Calculated properties

Calculations on Al3As2Sb (No. 157) with PET-OMat-S (machine-learned potential) yield a G_VRH of 34.63 GPa, a Hill Young's modulus E_H of 87.11 GPa, a single-crystal elastic constant C11 of 109.8 GPa, a single-crystal elastic constant C12 of 40.60 GPa, a single-crystal elastic constant C13 of 27.91 GPa and a single-crystal elastic constant C33 of 127.0 GPa.

With DFT-PBEsol, we obtain for HfPtPd2 (No. 123) a frequency of the lowest Γ-point optical mode (negative values denote imaginary frequencies) of 108.9 cm^-1.

Calculations on La3In2 (No. 71) (-1.2% biaxial strain in the (010) plane) with DFT-HSE06 yield a mean density of states in a window of roughly ±0.2 eV centred on E_F of 0.627 states/eV per atom, an energy difference ΔE with respect to the unstrained lattice of 2.191 meV atom⁻¹ and a mean biaxial stress (tension positive) of -0.958 GPa.

Calculations on Ag2PS4 (No. 121) with DFT-r2SCAN yield an E_form of -0.2 eV per atom.

With PET-MAD-S 1.6+D3(BJ) (machine-learned potential), we obtain for In3GaAl2Sb6 (No. 156) (remark: without LO-TO splitting) a highest Γ-point phonon frequency of 321 cm^-1.

With DFT-r2SCAN, we obtain for Ti6HfAl (No. 187) (-0.5% biaxial strain in the (0001) plane) an average volume per atom of 18 A^3/atom.

Calculations on Pd2Ni4ZnCd5 (No. 139) (at 1.5 GPa) with PET-OMAD-S (machine-learned potential) yield a frequency of the lowest Γ-point optical mode (negative values denote imaginary frequencies) of 75.64 cm^-1.

With DFT-r2SCAN, we obtain for HfSi5C6 (R3) (+1.5% biaxial strain in the (0001) plane) a strain perpendicular to the (0001) plane of -0.724 %.

Calculations on SnGe2O6 (No. 162) with DFT-r2SCAN yield a CBM effective mass of 0.23 m_0.

With DFT-r2SCAN, we obtain for fluorite-type SiO2 an energy per atom referenced to the P41212 structure of 1337 meV atom⁻¹.

Calculations on Sc9Hf2Zr (No. 71) with DFT-r2SCAN yield a mean interatomic distance between hafnium and its 12 nearest neighbouring atoms of 3.232 Å.

Calculations on MoPdNi4 (No. 216) with r2SCAN+rVV10 (remark: doubtful: it includes the strain energy of another functional's geometry) yield an E_form of 0.0 eV per atom.

With DFT-PBEsol, we obtain for In2Ga5As6Sb (R3m) an average volume per atom of 25 A^3/atom.

With HSE06+D3, we obtain for CaMgBiCl (No. 166) a frequency of the lowest Γ-point optical mode (negative values denote imaginary frequencies) of 49.30 cm^-1.

With MACE-MPA-0 (machine-learned potential), we obtain for KNaAsH (P3m1) (on the lattice of KNaPH) (remark: without LO-TO splitting) a highest Γ-point phonon frequency of 1814 cm^-1.

Calculations on CaSrSb2As2 (No. 6) (on the lattice of BaSrSb2As2) with DFT-r2SCAN yield a theoretical bandgap energy of 0.0 eV.

Calculations on MgZrCd (No. 129) with DFT-PBEsol (remark: without LO-TO splitting) yield a highest Γ-point phonon frequency of 229 cm^-1.

With DFT-HSE06, we obtain for AlVO4 (F-43m) (+1% biaxial strain in the (001) plane) a frequency of the lowest Γ-point optical mode (negative values denote imaginary frequencies) of 42.64 cm^-1.

With evGW0@PBEsol, we obtain for HfZrSnS6 (No. 8) (-1% biaxial strain in the (001) plane) a theoretical E_g^dir of 2.374 eV.

With DFT-PBEsol, we obtain for MgZrO3 (No. 148) an average volume per atom of 12 A^3/atom.

Calculations on HfZr2PbO8 (No. 121) (at 5 GPa) with DFT-r2SCAN yield a static dielectric constant κ of 55.

With DFT-r2SCAN, we obtain for Be2Zn2TeSe3 (No. 6) (-1% biaxial strain in the (100) plane) a static dielectric constant κ of 9.

With DFT-r2SCAN, we obtain for CdHg2S3 (No. 156) (remark: without LO-TO splitting) a highest Γ-point phonon frequency of 283 cm^-1.

Calculations on SbSeCl (No. 12) with DFT (LDA) yield an average volume per atom of 26 A^3/atom.